Relaxed structures from a DFT study of Li on B's site in Al7BN8 (Cm)

They can include metastable forms and reference structures, such as a clean host or a free molecule. Learned potentials proposed many of the starting structures, and made any amorphous part.

A periodic cell (Al105B14LiN120, charge -2), relaxed in r2SCAN:
240
Lattice="9.7746 -9.1373 5.2844 -9.7746 -9.1373 -5.2844 4.8652 -9.1373 -10.5552" pbc="T T T"
Al -4.902 -18.275 -15.823
N -1.738 -20.049 -13.289
N -1.738 -16.5 -13.288
Al 0.04 -22.849 -13.124
Al -4.868 -16.72 -13.145
Al 0.039 -13.701 -13.123
N 0.844 -21.337 -12.28
Li -2.39 -18.275 -12.304
N 0.576 -18.275 -12.272
N -4.248 -15.21 -12.275
Al -2.399 -15.163 -12.276
N 0.844 -15.213 -12.279
N 2.987 -21.32 -10.671
N 2.987 -15.229 -10.671
N -1.918 -12.174 -10.668
Al -4.904 -15.233 -10.562
Al -0.022 -12.186 -10.554
N 3.119 -24.354 -10.538
Al 0.109 -21.312 -10.536
Al 4.875 -21.323 -10.547
Al -0.038 -18.275 -10.501
N 3.115 -18.275 -10.537
N -1.768 -15.225 -10.528
Al 0.11 -15.238 -10.536
Al 4.875 -15.227 -10.548
N 3.119 -12.195 -10.538
N -1.843 -18.275 -10.289
N 5.477 -25.901 -9.644
Al 2.481 -22.865 -9.644
N 5.494 -22.818 -9.631
N 0.632 -19.792 -9.622
Al 2.491 -19.771 -9.642
N 5.483 -19.819 -9.63
N 0.632 -16.758 -9.622
Al 2.49 -16.779 -9.642
N -4.304 -16.717 -9.623
Al -2.411 -16.709 -9.586
N 5.482 -16.731 -9.63
N -4.282 -13.729 -9.639
Al -2.4 -13.735 -9.641
N 0.601 -13.683 -9.636
Al 2.481 -13.684 -9.644
N 5.493 -13.732 -9.632
N 0.595 -10.687 -9.642
Al 2.474 -10.707 -9.646
N 5.477 -10.649 -9.645
Al 4.941 -22.846 -7.854
Al 0.054 -19.818 -7.859
Al 4.943 -19.782 -7.851
Al 4.944 -16.768 -7.851
Al 0.054 -16.732 -7.859
Al -4.814 -13.695 -7.861
Al 0.06 -13.721 -7.858
Al 4.94 -13.704 -7.855
Al -4.814 -10.668 -7.86
Al 4.906 -10.692 -7.861
Al 0.091 -10.643 -7.852
N 3.024 -22.947 -7.806
N 7.898 -22.625 -7.77
N 7.914 -19.899 -7.797
Al 9.826 -19.806 -7.847
N 3.03 -19.667 -7.794
N 3.03 -16.884 -7.794
N 7.914 -16.65 -7.797
Al 9.827 -16.744 -7.847
N 7.898 -13.924 -7.771
N -1.853 -13.825 -7.796
N 3.023 -13.603 -7.806
N -6.732 -10.78 -7.815
N 2.983 -10.85 -7.811
N -1.836 -10.532 -7.798
N 2.982 -7.425 -7.81
N -1.866 -16.574 -7.736
N 0.649 -21.321 -6.983
Al 2.489 -21.315 -6.98
N 5.688 -21.307 -7.013
B 7.336 -21.314 -7.01
N 10.417 -21.319 -6.988
N 0.802 -18.275 -7.015
B 2.443 -18.275 -7.003
N 5.533 -18.275 -6.985
Al 7.374 -18.275 -6.973
N 10.583 -18.275 -7.004
N -4.076 -15.225 -7.002
B -2.431 -15.242 -6.979
N 0.649 -15.229 -6.983
Al 2.489 -15.235 -6.98
N 5.688 -15.243 -7.014
B 7.336 -15.235 -7.011
N 10.417 -15.231 -6.988
B -7.308 -12.205 -7.003
N -4.222 -12.182 -7.002
Al -2.381 -12.18 -6.981
N 0.8 -12.194 -7.011
B 2.432 -12.176 -7.017
N 5.526 -12.202 -6.991
Al 7.376 -12.249 -6.993
N -4.055 -9.137 -7.021
B -2.414 -9.137 -7
N 0.71 -9.137 -6.998
Al 2.596 -9.137 -6.975
N 5.295 -9.138 -7.028
N -6.79 -12.209 -5.479
N 2.971 -18.275 -5.4
N 12.738 -18.275 -5.381
N -1.914 -15.219 -5.367
N 7.857 -15.238 -5.384
N 2.966 -12.181 -5.398
N -1.861 -9.137 -5.418
N 2.966 -6.093 -5.398
N 3.131 -21.317 -5.255
Al 5.011 -21.319 -5.255
Al 0.12 -18.275 -5.254
Al 4.873 -18.275 -5.27
Al -0.015 -15.226 -5.269
N 3.131 -15.232 -5.255
Al 5.011 -15.23 -5.255
Al 9.753 -15.225 -5.27
Al -4.889 -12.167 -5.281
N -1.743 -12.19 -5.255
Al 0.128 -12.19 -5.255
Al 4.871 -12.179 -5.278
N -6.631 -9.137 -5.259
Al -4.746 -9.138 -5.255
Al 0.035 -9.137 -5.287
Al 0.127 -6.085 -5.255
N 8.012 -18.274 -5.248
Al 9.887 -18.275 -5.248
N 8.006 -12.188 -5.244
N 3.074 -9.137 -5.194
Al 4.965 -9.137 -5.247
N 0.607 -19.822 -4.355
Al 2.49 -19.828 -4.364
N 5.498 -19.771 -4.354
Al 7.382 -19.765 -4.354
Al -2.393 -16.782 -4.357
N 5.498 -16.779 -4.354
Al 7.381 -16.784 -4.354
N 0.607 -16.727 -4.355
Al 2.491 -16.721 -4.364
N 10.37 -16.725 -4.358
Al 12.249 -16.704 -4.361
N -4.289 -13.672 -4.35
Al -2.402 -13.662 -4.355
N 0.616 -13.733 -4.355
Al 2.497 -13.733 -4.374
N 5.492 -13.683 -4.355
Al 7.374 -13.677 -4.358
N 10.376 -13.729 -4.352
Al -7.269 -10.679 -4.405
N -4.211 -10.679 -4.393
Al -2.356 -10.681 -4.38
Al -7.269 -7.597 -4.404
N -4.211 -7.597 -4.392
Al -2.356 -7.593 -4.38
N 0.616 -4.542 -4.355
Al 2.497 -4.541 -4.373
N 5.47 -10.695 -4.339
Al 7.364 -10.703 -4.301
N 0.6 -10.645 -4.345
Al 2.48 -10.635 -4.346
N 0.6 -7.63 -4.345
Al 2.479 -7.639 -4.346
Al 0.076 -16.762 -2.573
Al 9.865 -16.769 -2.567
Al 4.96 -16.743 -2.576
Al 0.075 -13.692 -2.58
Al 4.961 -13.716 -2.576
Al 9.834 -13.691 -2.574
Al -4.798 -10.698 -2.62
Al 0.064 -10.668 -2.569
Al 4.949 -10.651 -2.568
Al -4.798 -7.577 -2.619
Al 0.063 -7.607 -2.569
Al 4.949 -7.623 -2.568
Al 0.075 -4.583 -2.58
N -1.844 -16.877 -2.514
N 7.938 -16.879 -2.513
N 3.043 -16.631 -2.531
N 3.042 -13.813 -2.537
N -1.837 -13.581 -2.522
N 7.922 -13.588 -2.512
N -1.847 -10.775 -2.518
N 7.909 -10.839 -2.452
N 3.034 -10.534 -2.501
N 3.034 -7.741 -2.501
N -1.847 -7.5 -2.518
N -1.837 -4.694 -2.521
N 3.042 -4.462 -2.536
N 0.66 -18.275 -1.711
Al 2.505 -18.274 -1.7
Al -2.382 -15.223 -1.705
N 0.82 -15.221 -1.744
B 2.466 -15.207 -1.718
N 5.552 -15.229 -1.717
Al 7.393 -15.232 -1.697
N 10.574 -15.218 -1.727
B 12.206 -15.236 -1.732
B -2.427 -12.191 -1.707
N 0.661 -12.181 -1.711
Al 2.502 -12.182 -1.697
N 5.698 -12.187 -1.718
B 7.344 -12.171 -1.695
Al -2.43 -9.137 -1.7
N 0.823 -9.137 -1.73
B 2.453 -9.137 -1.71
N 5.544 -9.137 -1.707
Al 7.386 -9.138 -1.7
B -2.427 -6.084 -1.707
N 0.661 -6.094 -1.711
Al 2.502 -6.093 -1.697
Al -2.382 -3.051 -1.705
N 0.82 -3.054 -1.745
N 2.984 -15.203 -0.195
N 7.86 -12.194 -0.083
N 2.986 -9.138 -0.111
Al 0.133 -15.223 0.018
Al 4.885 -15.246 0.004
N 8.031 -15.222 0.029
N 3.134 -12.181 0.031
Al 5.01 -12.189 0.034
Al 9.76 -12.187 0.016
Al 0.125 -9.138 0.021
Al 4.885 -9.138 0.008
N 8.016 -9.137 0.036
N 3.134 -6.094 0.031
Al 5.01 -6.087 0.033
Al 0.133 -3.052 0.018
Al 2.51 -13.683 0.923
N 5.485 -13.741 0.935
Al 7.372 -13.75 0.929
Al 2.499 -10.688 0.92
N 5.5 -10.637 0.93
Al 7.382 -10.631 0.928
Al 2.499 -7.587 0.92
N 5.5 -7.639 0.929
Al 2.51 -4.592 0.923
Al 9.85 -10.65 2.711
N 7.93 -10.535 2.771
B 7.349 -9.137 3.579

A periodic cell (Al105B14LiN120, charge +2, atomic moments summing to 1.4 μB), relaxed in r2SCAN with forces of up to 0.18 eV/Å left:
240
Lattice="9.7746 -9.1373 5.2844 -9.7746 -9.1373 -5.2844 4.8652 -9.1373 -10.5552" pbc="T T T"
N -1.66 -16.451 -13.306
Al -4.879 -16.664 -13.195
Al 0.037 -13.671 -13.136
N -3.123 -18.86 -12.711
N -4.222 -15.24 -12.275
N 0.864 -15.162 -12.279
Al -2.366 -15.139 -12.279
N 0.917 -21.452 -12.204
N 0.584 -18.239 -12.241
Li -1.573 -18.017 -12.176
N 2.987 -21.424 -10.654
N 2.997 -15.203 -10.671
N -1.93 -12.169 -10.68
Al -4.887 -15.226 -10.558
Al -0.039 -12.182 -10.567
N 3.122 -24.404 -10.513
Al 0.118 -21.331 -10.486
N 3.125 -18.26 -10.524
N -1.754 -15.222 -10.534
Al 0.127 -15.22 -10.537
N 3.095 -12.187 -10.543
Al 0.062 -18.27 -10.413
N -1.76 -18.265 -10.256
Al 2.424 -10.706 -9.673
N 5.435 -10.674 -9.683
N 5.503 -25.933 -9.639
Al 2.48 -22.95 -9.568
N 5.496 -22.836 -9.632
N 0.668 -19.821 -9.608
Al 2.524 -19.781 -9.637
N 5.459 -19.827 -9.639
N -4.272 -16.727 -9.645
Al -2.373 -16.694 -9.573
N 0.666 -16.726 -9.6
Al 2.521 -16.748 -9.611
N 5.483 -16.718 -9.627
N -4.279 -13.728 -9.641
Al -2.394 -13.73 -9.646
N 0.59 -13.667 -9.634
Al 2.459 -13.678 -9.65
N 5.49 -13.725 -9.634
N 0.568 -10.684 -9.648
Al 4.803 -10.842 -7.952
Al 9.813 -19.801 -7.864
Al 4.938 -16.785 -7.852
Al 9.819 -16.751 -7.853
Al 4.905 -13.761 -7.878
N 7.958 -13.767 -7.868
Al -4.806 -13.681 -7.861
Al 0.049 -13.72 -7.86
Al -4.809 -10.66 -7.863
Al 0.053 -10.647 -7.868
N 3.044 -22.986 -7.769
Al 4.966 -22.847 -7.846
N 7.896 -22.615 -7.783
N 7.902 -19.89 -7.81
Al 0.07 -19.819 -7.837
Al 4.946 -19.789 -7.849
N 3.039 -19.68 -7.797
N 3.039 -16.875 -7.776
Al 0.059 -16.721 -7.843
N 7.893 -16.616 -7.776
N -1.859 -13.822 -7.796
N 3.013 -13.598 -7.808
N -6.737 -10.773 -7.81
N 2.961 -10.824 -7.824
N -1.856 -10.528 -7.812
N 3.021 -7.505 -7.802
N -1.86 -16.564 -7.732
B -7.314 -12.193 -7.081
N 5.475 -9.236 -7.078
N 0.66 -21.33 -6.983
Al 2.499 -21.321 -6.973
N 5.691 -21.312 -7.011
B 7.329 -21.305 -7.01
N 10.406 -21.299 -6.993
N 0.809 -18.27 -7.017
B 2.445 -18.271 -6.991
N 5.53 -18.279 -6.987
Al 7.362 -18.286 -6.974
N 10.573 -18.274 -7.014
N 5.703 -15.251 -6.999
N -4.075 -15.216 -7.013
B -2.433 -15.226 -6.982
N 0.644 -15.215 -6.974
Al 2.475 -15.233 -6.976
N 10.411 -15.243 -6.988
N -4.229 -12.169 -6.989
Al -2.388 -12.182 -6.997
N 0.796 -12.188 -7.017
B 2.395 -12.196 -7.002
N 5.488 -12.236 -6.995
Al 2.488 -9.151 -6.99
N -4.073 -9.127 -7.021
B -2.42 -9.098 -7.034
N 0.66 -9.134 -7.023
B 7.285 -15.375 -6.931
Al 7.253 -12.49 -6.827
N -1.869 -9.068 -5.513
N 2.969 -18.269 -5.406
N 12.723 -18.29 -5.381
N -1.92 -15.212 -5.359
N 7.84 -15.23 -5.413
N -6.764 -12.197 -5.431
N 2.941 -12.176 -5.397
N 2.983 -6.095 -5.401
N 3.139 -21.312 -5.253
Al 5.014 -21.313 -5.253
Al 0.117 -18.269 -5.259
Al 4.867 -18.275 -5.274
N 8 -18.267 -5.256
Al 9.869 -18.278 -5.261
Al 14.602 -18.258 -5.289
Al -0.025 -15.226 -5.267
N 3.119 -15.211 -5.255
Al 9.748 -15.242 -5.273
Al -4.862 -12.173 -5.266
N -1.744 -12.176 -5.26
Al 0.128 -12.179 -5.259
Al 4.824 -12.184 -5.252
N -6.621 -9.12 -5.262
Al 0.019 -9.108 -5.311
N 3.117 -9.139 -5.259
Al 0.133 -6.07 -5.264
Al 4.985 -15.229 -5.238
N 8.018 -12.172 -5.244
Al -4.728 -9.132 -5.247
Al 4.971 -9.147 -5.172
Al -7.412 -10.639 -4.73
Al -2.305 -10.588 -4.545
N 0.609 -19.815 -4.361
Al 2.489 -19.822 -4.377
N 5.49 -19.764 -4.354
Al 7.37 -19.763 -4.366
Al -2.402 -16.784 -4.364
N 5.485 -16.774 -4.36
Al 7.359 -16.791 -4.361
N 0.609 -16.723 -4.36
Al 2.487 -16.712 -4.38
N 10.361 -16.733 -4.36
Al 12.229 -16.749 -4.353
N -4.255 -13.67 -4.352
Al -2.386 -13.658 -4.353
Al 2.462 -13.733 -4.363
N 5.494 -13.672 -4.361
N -4.223 -10.687 -4.351
N 5.495 -10.702 -4.356
N 0.581 -10.615 -4.373
Al 2.456 -10.62 -4.356
Al -7.243 -7.57 -4.4
N -4.185 -7.585 -4.416
Al -2.332 -7.552 -4.404
N 0.606 -7.623 -4.364
Al 2.488 -7.635 -4.367
N 0.627 -4.534 -4.363
Al 2.502 -4.529 -4.38
N 10.371 -13.757 -4.336
N 0.579 -13.724 -4.344
Al 7.37 -13.689 -4.309
Al 7.388 -10.678 -4.278
N -1.921 -10.367 -2.725
Al -4.707 -7.496 -2.654
Al 0.082 -16.761 -2.587
Al 9.833 -16.758 -2.582
Al 4.959 -16.73 -2.58
Al -4.806 -13.739 -2.599
Al 0.088 -13.687 -2.561
Al 4.941 -13.699 -2.571
Al 9.838 -13.701 -2.553
Al -3.85 -10.692 -2.552
Al -0.016 -10.591 -2.606
Al 4.945 -10.645 -2.564
Al 0.089 -7.56 -2.584
Al 4.957 -7.613 -2.573
Al 0.079 -4.565 -2.599
N -1.839 -16.91 -2.521
N 7.918 -16.855 -2.544
N 3.045 -16.608 -2.546
N 3.015 -13.797 -2.535
N 7.934 -13.591 -2.516
N 7.919 -10.827 -2.453
N 3.027 -10.509 -2.527
N 3.038 -7.722 -2.528
N -1.83 -7.34 -2.53
N -1.827 -4.638 -2.53
N 3.045 -4.42 -2.532
N -1.847 -13.634 -2.44
N 0.835 -3.036 -1.754
N 0.675 -18.272 -1.709
Al 2.519 -18.229 -1.748
Al -2.389 -15.327 -1.677
N 0.819 -15.221 -1.74
B 2.461 -15.188 -1.726
N 5.542 -15.212 -1.729
Al 7.381 -15.218 -1.705
N 10.601 -15.235 -1.731
B 12.216 -15.228 -1.688
N 5.7 -12.174 -1.726
N 0.602 -12.123 -1.745
Al 2.465 -12.145 -1.717
B 7.337 -12.143 -1.675
N 0.812 -9.106 -1.744
B 2.443 -9.118 -1.726
N 5.543 -9.129 -1.72
Al 7.388 -9.125 -1.697
Al -2.358 -8.888 -1.672
N 0.68 -6.059 -1.716
Al 2.515 -6.074 -1.707
B -2.395 -6.003 -1.731
Al -2.402 -3.024 -1.718
B -2.48 -12.659 -1.447
N 2.985 -15.199 -0.196
N 7.86 -12.175 -0.101
N 2.97 -9.123 -0.122
Al 0.142 -15.237 0.018
Al 4.888 -15.226 -0.01
N 8.041 -15.189 0.009
Al 0.032 -12.203 0
N 3.112 -12.168 0.007
Al 4.995 -12.177 0.023
Al 9.762 -12.179 0.012
Al 0.146 -9.129 0.018
Al 4.875 -9.133 -0.002
N 8.016 -9.129 0.032
Al 0.013 -6.087 -0.006
N 3.144 -6.077 0.025
Al 5.024 -6.083 0.025
Al 0.08 -3.099 -0.031
Al 2.518 -13.67 0.912
N 5.483 -13.728 0.924
Al 7.371 -13.722 0.917
Al 2.488 -10.681 0.909
N 5.491 -10.629 0.917
Al 7.371 -10.618 0.915
Al 2.497 -7.569 0.91
N 5.487 -7.635 0.928
Al 2.502 -4.585 0.89
Al 9.844 -10.636 2.693
N 7.926 -10.518 2.765
B 7.337 -9.157 3.542

A periodic cell (Al105B14LiN120, charge +4), relaxed in r2SCAN with forces of up to 0.25 eV/Å left:
240
Lattice="9.7746 -9.1373 5.2844 -9.7746 -9.1373 -5.2844 4.8652 -9.1373 -10.5552" pbc="T T T"
Al -4.917 -16.74 -13.139
N -1.851 -16.697 -13.125
Al 0.039 -13.636 -13.146
N -2.001 -17.78 -12.77
N -4.25 -15.238 -12.289
N 0.877 -21.484 -12.21
N 0.73 -18.282 -12.228
N 0.861 -15.08 -12.213
Al -2.481 -14.934 -12.152
Li -2.784 -19.182 -11.804
N 2.964 -21.417 -10.662
N 2.969 -15.156 -10.667
N -1.944 -12.192 -10.691
Al -0.049 -12.177 -10.556
N 3.093 -24.398 -10.513
Al 0.102 -21.334 -10.492
Al 0.015 -18.279 -10.507
N 3.164 -18.278 -10.477
Al -4.936 -15.241 -10.548
N -1.776 -15.245 -10.531
Al 0.095 -15.221 -10.49
N 3.091 -12.165 -10.521
N -1.823 -18.299 -10.332
N 5.485 -25.91 -9.631
Al 2.449 -22.94 -9.577
N 5.481 -22.833 -9.634
N 0.627 -19.805 -9.622
Al 2.493 -19.788 -9.622
N 5.466 -19.844 -9.631
N 0.63 -16.756 -9.627
Al 2.491 -16.767 -9.621
N -4.312 -16.727 -9.634
Al -2.43 -16.726 -9.575
N 5.472 -16.711 -9.63
N -4.294 -13.742 -9.647
Al -2.417 -13.729 -9.608
N 0.572 -13.666 -9.619
N 5.481 -13.723 -9.641
Al 2.442 -13.63 -9.599
N 0.562 -10.686 -9.647
Al 2.419 -10.688 -9.64
N 5.488 -10.654 -9.646
Al 4.912 -22.843 -7.865
Al 4.928 -19.788 -7.851
Al 9.803 -19.795 -7.854
Al 4.928 -16.768 -7.855
Al 9.81 -16.769 -7.853
N 7.953 -13.937 -7.873
Al -4.829 -13.703 -7.862
Al 4.892 -13.714 -7.889
Al -4.808 -10.677 -7.87
Al 0.046 -10.652 -7.868
Al 4.837 -10.694 -7.89
N 3.015 -22.973 -7.778
N 7.914 -22.655 -7.825
N 7.887 -19.919 -7.795
Al 0.071 -19.813 -7.836
N 3.02 -19.683 -7.791
N 3.025 -16.865 -7.791
Al 0.052 -16.736 -7.849
N 7.885 -16.651 -7.788
N -1.87 -16.595 -7.754
N -1.866 -13.841 -7.797
Al 0.039 -13.721 -7.841
N 3.014 -13.581 -7.789
N -6.739 -10.799 -7.818
N 2.967 -10.835 -7.811
N -1.87 -10.544 -7.828
N 2.974 -7.458 -7.801
B -7.32 -12.237 -7.083
B -2.423 -9.135 -7.057
N 0.644 -21.326 -6.977
Al 2.48 -21.322 -6.97
N 5.684 -21.324 -7.015
B 7.308 -21.262 -6.999
N 10.401 -21.289 -6.981
N 0.805 -18.272 -7.013
B 2.433 -18.274 -6.992
N 5.514 -18.274 -6.996
Al 7.345 -18.292 -6.975
N 10.571 -18.281 -7.01
B 7.313 -15.358 -7.011
B -2.452 -15.251 -6.981
N 10.407 -15.271 -6.982
N -4.086 -15.233 -7.016
N 0.637 -15.227 -6.982
Al 2.47 -15.231 -6.975
N 5.698 -15.218 -7.018
N -4.237 -12.19 -7.002
Al -2.398 -12.199 -7.007
N 0.793 -12.19 -7.018
B 2.403 -12.172 -7.005
N 5.559 -12.172 -7.014
N 5.342 -9.165 -7.026
N -4.085 -9.136 -7.019
N 0.666 -9.142 -7.034
Al 2.51 -9.143 -6.98
Al 7.219 -12.781 -6.744
N -6.749 -12.248 -5.45
N -1.869 -9.13 -5.544
N 2.962 -18.271 -5.407
N 12.719 -18.281 -5.366
N -1.925 -15.236 -5.373
N 7.836 -15.209 -5.415
N 2.951 -12.177 -5.4
N 2.945 -6.102 -5.397
N 3.123 -21.327 -5.253
Al 4.996 -21.322 -5.252
Al 0.111 -18.273 -5.254
Al 4.86 -18.275 -5.28
N 7.99 -18.273 -5.263
Al 9.86 -18.279 -5.26
Al 14.587 -18.267 -5.269
Al -0.029 -15.241 -5.27
N 3.125 -15.216 -5.26
Al 4.993 -15.226 -5.252
Al 9.74 -15.245 -5.271
Al -4.851 -12.197 -5.275
N -1.75 -12.22 -5.281
Al 0.12 -12.205 -5.269
Al 4.832 -12.159 -5.258
N 7.992 -12.166 -5.255
N -6.613 -9.134 -5.297
Al 0.036 -9.139 -5.326
Al 0.125 -6.072 -5.266
Al -4.714 -9.142 -5.235
N 3.042 -9.139 -5.221
Al 4.902 -9.12 -5.228
Al -7.41 -10.683 -4.851
Al -2.287 -10.646 -4.542
Al -2.287 -7.617 -4.522
N 0.606 -19.817 -4.353
Al 2.484 -19.832 -4.389
N 5.48 -19.771 -4.364
Al 7.358 -19.767 -4.375
Al -2.412 -16.793 -4.362
N 5.482 -16.772 -4.367
Al 7.358 -16.788 -4.373
N 0.607 -16.731 -4.351
Al 2.483 -16.712 -4.392
N 10.34 -16.734 -4.361
N -4.267 -13.694 -4.356
Al -2.393 -13.689 -4.361
Al 2.464 -13.736 -4.378
N 5.498 -13.662 -4.37
N -4.223 -10.702 -4.358
N 5.484 -10.675 -4.358
N 0.565 -10.646 -4.378
Al 2.439 -10.633 -4.354
N -4.214 -7.58 -4.369
N 0.559 -7.633 -4.371
Al 2.441 -7.643 -4.352
Al 2.47 -4.54 -4.381
Al 12.204 -16.738 -4.342
N 10.343 -13.752 -4.333
N 0.581 -13.742 -4.344
Al 7.374 -13.7 -4.269
N 0.587 -4.534 -4.346
Al 7.363 -10.71 -4.207
N -1.903 -10.581 -2.706
N -1.922 -7.598 -2.651
Al 0.076 -16.77 -2.581
Al 9.826 -16.767 -2.582
Al 4.967 -16.733 -2.586
Al -4.802 -13.787 -2.605
Al 0.078 -13.707 -2.566
Al 4.941 -13.704 -2.575
Al -3.868 -10.742 -2.562
Al 0.009 -10.658 -2.613
Al 4.922 -10.641 -2.569
Al 0.016 -7.608 -2.605
Al 4.926 -7.628 -2.57
Al -3.915 -7.536 -2.565
Al 0.076 -4.572 -2.574
N -1.841 -16.917 -2.515
N 7.906 -16.866 -2.546
N 3.041 -16.603 -2.542
N 3.014 -13.822 -2.535
Al 9.83 -13.698 -2.546
N 7.923 -13.576 -2.49
N 3.006 -10.527 -2.521
N 3.006 -7.75 -2.519
N -1.852 -4.631 -2.461
N 3.014 -4.449 -2.536
N -1.856 -13.658 -2.45
N 7.922 -10.82 -2.43
Al 2.525 -18.258 -1.813
B 2.455 -15.185 -1.777
N 0.774 -9.136 -1.75
N 0.683 -18.277 -1.688
Al -2.402 -15.335 -1.679
N 0.824 -15.234 -1.725
N 5.54 -15.217 -1.721
Al 7.38 -15.222 -1.71
N 10.57 -15.233 -1.73
B 12.186 -15.249 -1.71
N 0.613 -12.165 -1.732
Al 2.466 -12.164 -1.713
N 5.693 -12.176 -1.73
B 7.328 -12.159 -1.661
B 2.426 -9.135 -1.735
N 5.527 -9.137 -1.713
Al 7.369 -9.126 -1.675
N 0.621 -6.104 -1.73
Al 2.472 -6.111 -1.716
Al -2.409 -2.965 -1.688
N 0.826 -3.042 -1.731
Al -2.211 -9.12 -1.643
B -2.486 -12.643 -1.478
B -2.467 -5.716 -1.528
N 3.016 -15.181 -0.16
N 7.848 -12.181 -0.083
N 2.947 -9.141 -0.122
Al 0.086 -15.215 0.021
Al 4.918 -15.217 0.006
N 8.028 -15.19 0.009
Al 0.01 -12.2 0
N 3.122 -12.177 0.007
Al 5.002 -12.175 0.021
Al 9.749 -12.173 0.017
Al 0.175 -9.141 0.037
Al 4.857 -9.141 0
N 8.011 -9.136 0.042
Al 0.008 -6.087 -0.004
N 3.126 -6.105 0.003
Al 5.008 -6.105 0.016
Al 0.075 -3.078 0.005
Al 2.404 -16.729 0.574
Al 2.49 -13.654 0.894
N 5.497 -13.723 0.937
Al 7.374 -13.728 0.933
Al 2.484 -10.697 0.911
N 5.478 -10.632 0.928
Al 7.361 -10.618 0.924
Al 2.488 -7.586 0.905
N 5.477 -7.647 0.93
Al 2.491 -4.625 0.877
Al 9.847 -10.641 2.7
N 7.931 -10.509 2.77
B 7.334 -9.146 3.545
